Computed values

SiHCl3* decomposition to SiHCl2* + Cl* on the Si termination of C49-TiSi2(021) in the a < c < b cell setting by harmonic transition-state theory on RPBE//rev-vdW-DF2 (remark: a lower path, on which other bonds change too, may exist; the saddle is mainly another motion than the bond's breaking; further bonds break past the saddle; the reactant is unbound in this method, so this means little) → log10(kf/s⁻¹) at 200 °C 3.4, log10(kf/s⁻¹) at 300 °C 4.9, log10(kf/s⁻¹) at 400 °C 5.9